Computed values

compound, space group, system, functional, result
MoAl₅, "P6₃22, no. 182", -, PET-MAD-S 1.6 (machine-learned potential), shear modulus (VRH average) 88.33 GPa; Hill-averaged Young's modulus 213.7 GPa; c11 235.5 GPa; c12 75.38 GPa; c13 54.71 GPa; c33 264.6 GPa
ordered CaW₀.₅Mo₀.₅O₄, "C2, no. 5", uniaxial strain ∥ [010]: -3.6%, PBE0@PBE, calculated minimum direct band gap 5.824 eV
HoOs₂Sn₂, "I4/mmm, no. 139", 1 GPa, r2SCAN, N(E) within ~0.2 eV of EF 1.166 states/eV per atom; spin polarization near EF -42.55 %; maximum atom-resolved spin moment 3.759 μ_B
hexagonal close-packed Y, -, "+1.5% strain along the [11-20] axis, no transverse cell relaxation", LDA, N(E) within ~0.2 eV of EF 1.900 states/eV per atom; average electron speed at the Fermi level 2.636 10⁵ m/s; E_strained − E_unstrained 1.643 meV atom⁻¹; applied uniaxial stress (σ > 0 for tension) 1.149 GPa